First-principles data

| Formula | Space group | System | Theory | Result |
|---|---|---|---|---|
| LiPN₂ | I-42d | (110) surface plane | r2SCAN | valence band maximum below the vacuum level 6.3 eV |
| Ti₃N₂ | R-3c | - | phonons alone in r2SCAN, at 300 K | r2SCAN electron mean free path at 300 K, including any spin-orbit correction 4.9 nm; r2SCAN electron-phonon resistivity at 300 K, SOC-corrected where applicable 45.33 μΩ-cm |